* tetragonal LaBiO$_{2}$Te (I4mm), V$_{La}^{0}$, 25 atoms per supercell: r2SCAN+rVV10 net spin magnetization integrated over the cell 1 Bohr magnetons
* monoclinic Cs$_{4}$LiNi$_{5}$S$_{8}$ (cesium lithium nickel sulfide) (Cm), far configuration: PBEsol (remark: doubtful: the moment doesn't fit the electron count, so bands are partly filled on this k-mesh) net spin magnetization integrated over the cell 1.703 Bohr magnetons, largest atomic spin magnetic moment 0.229 Bohr magnetons
* CuInHf2O6 (R3), neutral In vacancy, 40-atom cell: rVV10 net spin magnetization integrated over the cell 3 Bohr magnetons, largest atomic spin magnetic moment 0.531 Bohr magnetons
* monoclinic In$_{2}$AlAs$_{3}$ (indium aluminum arsenide) (Pm), Fe$_{Al}$ (site 1 of 2), substituted fraction x = 1/4: LAK net spin magnetization integrated over the cell 5 Bohr magnetons, largest atomic spin magnetic moment 3.709 Bohr magnetons
* triclinic CaSbO$_{4}$ (P-1), F$_{O}$ (site 2 of 4), substituted fraction x = 1/16: PBEsol net spin magnetization integrated over the cell 1 Bohr magnetons, largest atomic spin magnetic moment 0.169 Bohr magnetons
* B2 RhAl (Pm-3m), Ru substituting for Al, 12.5% Ru: PBEsol (remark: doubtful) net spin magnetization integrated over the cell 1.557 Bohr magnetons
* rhombohedral In$_{7}$AlAs$_{8}$ (indium aluminum arsenide) (R3m), V$_{As}^{0}$ (site 4 of 8), 48 atoms per supercell: r²SCAN (remark: doubtful: the moment doesn't fit the electron count, so bands are partly filled on this k-mesh) net spin magnetization integrated over the cell 0.875 Bohr magnetons, largest atomic spin magnetic moment 0.087 Bohr magnetons
* cubic NaBaIrH$_{6}$ (sodium barium iridium hydride) (F-43m), Ni$_{Ir}$, substituted fraction x = 1/4: PBEsol (remark: doubtful: the moment doesn't fit the electron count, so bands are partly filled on this k-mesh) net spin magnetization integrated over the cell 0.850 Bohr magnetons, largest atomic spin magnetic moment 0.252 Bohr magnetons
* monoclinic NaMnGe$_{2}$O$_{6}$ (C2/c), N$_{O}$ (4-fold site), 8.33% N substitution: r²SCAN net spin magnetization integrated over the cell 7 Bohr magnetons, largest atomic spin magnetic moment 3.457 Bohr magnetons
* cubic HInO$_{2}$ (P2$_{1}$3), Cd$_{In}$, substituted fraction x = 1/8: LDA net spin magnetization integrated over the cell 1 Bohr magnetons, largest atomic spin magnetic moment 0.169 Bohr magnetons
* tetragonal Zr$_{3}$GeO$_{8}$ (I-42m), Mn$_{Zr}$ (8-fold site), substituted fraction x = 1/6: PBEsol+U net spin magnetization integrated over the cell 3 Bohr magnetons, largest atomic spin magnetic moment 3.375 Bohr magnetons
* cubic AlVO$_{4}$ (aluminum vanadium oxide) (F-43m), Cd$_{Al}$, substituted fraction x = 1/8: vdW-DF net spin magnetization integrated over the cell 1 Bohr magnetons, largest atomic spin magnetic moment 0.093 Bohr magnetons